compound  space group  system  theory  remark  specific surface energy [J/m^2]
Zn3SSe2 (11-20) surface  P3m1  4.0 Å slab  PET-MAD-S 1.6 (machine-learned potential)  -  0.38
ordered In0.5Ga0.5Se (110) surface  P4/mmm  5.8 Å slab  vdW-DF-C09  doubtful: it includes the strain energy of another functional's geometry  0.40
rutile GeO2  P42/mnm  (100) surface, 20.1 Å film  revPBE  doubtful: it includes the strain energy of another functional's geometry  0.58
B1 ZrN (110) surface  -  9.7 Å slab  DFT (LDA)  doubtful: it includes the strain energy of another functional's geometry  3.14
Mo4GaSe8 (001) surface  F-43m  5.1 Å slab  MACE-MPA-0 (machine-learned potential)  -  0.34
monoclinic WP2 (100) surface  -  11.1 Å slab  vdW-DF2  doubtful: it includes the strain energy of another functional's geometry  1.13
ScGaO3 (001) surface  Pnma  10.0 Å slab  DFT (LDA)  doubtful: it includes the strain energy of another functional's geometry  1.84
Li2CoTiO4 (010) surface  C2/m  5.9 Å slab  DFT-PBE  doubtful  1.09
MnFePdNi (110) surface  P4mm  3.8 Å slab  DFT-PBEsol  -  2.08
Ta2WMo2 (100) surface  C2/m  19.4 Å slab  PET-OMAD-S (machine-learned potential)  -  3.11
L10 MnGa (110) surface  -  11.3 Å slab  SevenNet-0 (machine-learned potential)  -  1.29
hcp Ru (0001) surface  -  12.9 Å slab  DFT-PBEsol  -  3.02